First-principles data

Compound & Symmetry & System & Theory & Result \\
\hline
GaAlS$_3$ & R32 & - & MVS & computed largest E$_g$ near the Fermi energy 2.165 eV; computed energy gap between occupied and unoccupied states 2.165 eV \\
CaYNi$_2$As$_2$ & P6$_3$/mmc & neutral Ca antisite on the As site (Ca$_\text{As}$), calculated in a cell of 36 atoms & HSE06 & N(E) within ~0.4 eV of E$_F$ 0.274 states/eV per atom \\
BaVAsO$_6$ & P312 & - & HISS & CBM effective mass 1.11 m₀ \\
Fe$_2$Co$_3$Ni$_2$ & R3m & - & EAM (force field) & softest optical mode frequency at q = 0 (negative if unstable) 50.54 cm-1 \\